Crystal & Symmetry & Theory & Result \\
\hline
AgSn2SbSe4 & P2/m & r2SCAN+rVV10 & wavelength of the reflectance dip 430 nm; reflectance at the local minimum of the reflection spectrum 54 % \\
LiTiMoO4 & Cmcm & r2SCAN & mean atomic spin moment of molybdenum including its induced spin density 2.79 μ_B \\
V$_2$MoCr & P4/mmm, tetragonal & r2SCAN & mean atoms-in-molecules (AIM) charge on V 0.54 e; mean atoms-in-molecules (AIM) charge on Mo -0.73 e; mean atoms-in-molecules (AIM) charge on Cr -0.36 e \\
Ag$_{2}$Mg$_{2}$Y & I4/mmm & r2SCAN & mean atoms-in-molecules (AIM) charge on Y 1.71 e; mean atoms-in-molecules (AIM) charge on Mg 1.37 e; mean atoms-in-molecules (AIM) charge on Ag -2.23 e \\